First-principles data

amorphous SiO2 with 4.1 OH per nm², reaction O-[C4H12NSi]* + TiCl4 → O-TiCl3* + [C4H12NSi]Cl at a full inhibitor layer of bis(dimethylamino)dimethylsilane (bound by SiMe2(NMe2)2 + H* → SiC4H12N* + C2H7N; 2.1 per nm²), less one molecule per cell,, 1.45 nm² cell by optB88-vdW//r2SCAN+rVV10 (remark: not checked against measurements; one patch of a glass that a learned potential made; the reference layer relaxed to a lower form; the slab has a lower form) -> transition-state energy relative to the separated reactants 1.10 eV, activation energy from the adsorbed state 1.61 eV, reaction energy before product desorption, relative to the separated reactants -0.10 eV, ΔE, separated reactants → separated products 0.44 eV
amorphous Si3N4 surface with 4.3 NH2 nm⁻² and 4.3 NH nm⁻², reaction [C2H3O2]* + HfCl4 → Cl* + [C2H3O2]HfCl3 at a full inhibitor layer of acetic acid (bound by AcOH + NH2* → C2H3O2* + NH3; 4.3 per nm²), less one molecule per cell,, slab cell with a surface area of 1.16 nm² by ωB97M-V//r2SCAN+rVV10 (remark: not checked against measurements; its edge-sharing tetrahedra may be unusually reactive; one patch of a glass that a learned potential made; the slab has a lower form) -> transition-state energy relative to the separated reactants 0.05 eV, activation energy from the adsorbed state 2.37 eV, reaction energy before product desorption, relative to the separated reactants -1.46 eV, ΔE, separated reactants → separated products 0.04 eV
clean Ru(0001), reaction HfCp(NMe2)3 → C11H22HfN3* + H* (by C-H scission; HfCp(NMe2)3 = (cyclopentadienyl)tris(dimethylamido)hafnium) at a full inhibitor layer of methanethiol (bound by MeSH → CH3S* + ½ H2; 6.3 per nm²), less one molecule per cell,, slab cell with a surface area of 1.57 nm² by rev-vdW-DF2//r2SCAN+rVV10 (remark: not checked against measurements; the inhibitors move aside, over an unknown barrier) -> transition-state energy relative to the separated reactants 0.22 eV, activation energy from the adsorbed state 0.82 eV, ETS(inhibited) − ETS(uninhibited), each at its best site 2.55 eV, reaction energy before product desorption, relative to the separated reactants -0.23 eV
bare W(110), reaction HfCp(NMe2)3 → C11H22HfN3* + H* (by C-H scission; HfCp(NMe2)3 = (cyclopentadienyl)tris(dimethylamido)hafnium) at a full inhibitor layer of 1-hexyne (bound by BuCCH → C6H9* + ½ H2; 5.4 per nm²), less one molecule per cell,, 1.48 nm² cell by r2SCAN+rVV10 (remark: not checked against measurements; an unconfirmed saddle) -> transition-state energy relative to the separated reactants 1.79 eV, activation energy from the adsorbed state 2.45 eV, ETS(inhibited) − ETS(uninhibited), each at its best site 5.00 eV